At the optB88-vdW level, a neutral Sn-on-Si antisite (Sn_Si) in ordered Sn0.375Si0.125Ge0.5 (P3m1) (32-atom simulation cell, with respect to the elemental phases) (remark: doubtful: it includes the strain energy of another functional's geometry) shows a ΔEf of 0.19 eV.

According to SCAN, a neutral N vacancy (next to 6 Zr) in HfZrN2 (P-3m1) (32-atom cell, from the pure elements) (remark: doubtful: it includes the strain energy of another functional's geometry) has a ΔEf of 3.91 eV.